Simulation summary

Formula & Space group & System & Functional & Remark & Calculated largest gap near EF [eV] & Calculated occupied-unoccupied gap [eV] \\
\hline
tetragonal CdBeGe₂P₄ & #82 & Ag on the Cd site, 1 out of 5 & HSE06 & - & 1.563 & 0.000 \\
rhombohedral CsNiF₃ (cesium nickel fluoride) & #160 & - & r2SCAN & doubtful: two programs disagree under PBEsol & 3.215 & 3.215 \\
monoclinic Pb₂ZnCdCs₄ & #12 & Hg on the Zn site, 1 out of 4 & r2SCAN & - & 0.594 & 0.594 \\
orthorhombic Zn₃MgSi₂O₈ & #44 & neutral vacancy on the Zn sublattice (4-fold site), 28 atoms per supercell & vdW-DF-cx & - & 2.987 & 0.000 \\